KInW2O8 [P-3m1] (in the unit cell of RbInW2O8) was studied in G0W0+BSE, where its binding energy of the lowest direct exciton equals 2.363 eV, its energy of the lowest bright exciton equals 4.633 eV and its refractive index at 589 nm with excitons equals 1.735.
Within G0W0+BSE, ZrAs2O6F2 [P-3m1] (at 2 GPa) is found to have a binding energy of the lowest direct exciton of 1.105 eV and a refractive index at 589 nm with excitons of 1.756.
Within HSE06+BSE, Na3Nb2BiO9 [P-3m1] is found to have a binding energy of the lowest direct exciton of 0.460 eV and a refractive index at 589 nm with excitons of 2.339.
ordered TlCd0.5Zn0.5F3 [Fm-3m] was studied in G0W0+BSE, where its binding energy of the lowest direct exciton equals 0.861 eV and its refractive index at 589 nm with excitons equals 1.883.
Experiment gives Ta2O5 (phase not stated) at ambient pressure a refractive index of 2.28 (at 400 nm). B-Ta2O5 (P = 6 GPa) was studied in HSE06+BSE, where its binding energy of the lowest direct exciton equals 0.560 eV, its energy of the lowest bright exciton equals 4.532 eV and its refractive index at 589 nm with excitons equals 2.421.
Ga3VO7 [R3m] (under biaxial strain of +1% in the (11-20) plane) was studied in HSE06+BSE, where its binding energy of the lowest direct exciton equals 1.627 eV, its energy of the lowest bright exciton equals 3.766 eV and its refractive index at 589 nm with excitons equals 2.056.
Within HSE06+BSE, MgBeO2 [Cm] is found to have a binding energy of the lowest direct exciton of 0.574 eV, an energy of the lowest bright exciton of 5.607 eV and a refractive index at 589 nm with excitons of 1.786.
Mg6TiO8 [Fm-3m] (uniaxially strained by +1.5% along [001], zero transverse strain) was studied in HSE06+BSE, where its binding energy of the lowest direct exciton equals 1.873 eV, its energy of the lowest bright exciton equals 3.833 eV and its refractive index at 589 nm with excitons equals 1.902.